DFT results

PBEsol (partly with r2SCAN force constants) + T-matrix and Boltzmann transport run on 3C-SiC (F-43m), Au on Si's site, neutral, 3 unpaired electrons, 1e20 defects/cm³ (remark: the same calculation in r2SCAN missed its lab check; leaves out scattering by the defect's spin or reorientation; from a small supercell, whose images affect the defect strongly) finished: reduction of the lattice thermal conductivity at 300 K = 67 %, added thermal resistivity at 300 K = 4.1 m K/kW